Simulation summary

[r2SCAN] HoNiAl [P-62m]: ħω_p,a = 3.4 eV, Drude plasma energy ħω_p in the c direction = 5.3 eV
[HSE06] HoP5 [P21/m], hole-type charge carriers: maximum power factor per unit relaxation time (PF/τ) for Seebeck magnitudes ≥ 100 μV/K at 300 K = 3.4 ×10¹⁰ W/(m K² s), maximum power factor per unit relaxation time (PF/τ) for Seebeck magnitudes ≥ 100 μV/K at 600 K = 16 ×10¹⁰ W/(m K² s)